- diamond-cubic germanium (space group Fd-3m), In–S complex (In<sub>Ge</sub>–S<sub>Ge</sub>), at the measured lattice, charge +1, atom: S with 3 Ge at 2.46 to 2.47 Å and 1 In at 2.68 Å, part of the defect: r2SCAN ΔSCF (remark: such values missed their lab check, which had only other elements; one k-point can split like atoms by about 0.3 eV) initial-state S 2p binding-energy shift with respect to the S_Ge defect with charge 0 0.85 eV